Simulation summary

r²SCAN+rVV10 predicts that the (100) face of orthorhombic mercury zinc telluride (HgZn4Te5) (space group Imm2, No. 44) (8.7 Å film) has an ionisation energy of 5.38 eV.
PBEsol gives NaZn2AlSeS3 (space group Cm) a CBM effective mass of 0.20 m₀.
r2SCAN predicts that the (101) surface of LuAg4 (space group I4/m) (10.5 Å film) (remark: doubtful) has a N(E) within ~0.2 eV of EF of 0.451 states/eV per atom.
OFR2 predicts that B_C (next to 3 Hf, 2 Nb and 1 Ta) in triclinic hafnium tantalum niobium carbide (Hf3Ta2NbC6) (space group P-1, No. 2) (1 in 12) (remark: doubtful: it includes the strain energy of another functional's geometry) has a substitutional energy of 0.63 eV.
OFR2 gives neutral V_Al in tetragonal copper aluminum phosphide (Cu5AlP) (space group P4/mmm, No. 123) (28-atom cell, from the pure elements) (remark: doubtful: it includes the strain energy of another functional's geometry) a formation energy E_f of 2.02 eV.
LDA gives a neutral Sn vacancy (next to 8 Ag and 4 Cu) in NiAg5Cu6Sn4 (space group Pm) (32-atom cell) a N(E) within ~0.4 eV of EF of 0.345 states/eV per atom.
r2SCAN predicts that the (11-20) face of trigonal MgTlO6I (space group P312, No. 149) (7.8 Å film) has an electron affinity of 6.72 eV.
HSE06 predicts that the (001) face of triclinic Ag-Cu-In compound AgCu3In (space group P-1, No. 2) (12.1 Å film) (remark: doubtful: it includes the strain energy of another functional's geometry) has a surface energy of 0.97 J/m².